{"formula": "Mg_Ga + H near the interface of amorphous HfO2 on amorphous InGa3Zn2O8", "case": "z = 2.9 Å into amorphous InGa3Zn2O8, with z = 0 at interface 1", "xc": "r2SCAN", "remark": "one site in one model; a metastable level in HSE06; the same calculation in HSE06 missed its lab check", "thermodynamic charge-state transition energy (+1/0) measured from the valence band top of amorphous InGa3Zn2O8 [eV]": 0.30}
{"formula": "oxygen vacancy with 2 incorporated hydrogen atoms near the interface of amorphous Al2O3 on amorphous InGa3Zn2O8", "case": "z = 0.7 Å into amorphous Al2O3, with z = 0 at interface 1", "xc": "HISS", "remark": "one site in one model; one charge is only metastable; the passivant doesn't stay bonded at the defect; includes a wider rearrangement of the stack; an unsure charge correction; the same calculation in HSE06 missed its lab check", "thermodynamic charge-state transition energy (+4/+2) measured from the valence band top of amorphous InGa3Zn2O8 [eV]": 4.16, "thermodynamic charge-state transition energy (+4/0) measured from the valence band top of amorphous InGa3Zn2O8 [eV]": 3.98}